Simulation summary

CaYCuAg (F-43m) by DFT-r2SCAN => yttrium 4d occupation number per atom 2.4, normalized first moment of the occupied Y 4d projected density of states about EF -1.62 eV, copper 3d occupation number per atom 9.8, normalized first moment of the occupied Cu 3d projected density of states about EF -2.84 eV, silver 4d occupation number per atom 9.8, normalized first moment of the occupied Ag 4d projected density of states about EF -5.25 eV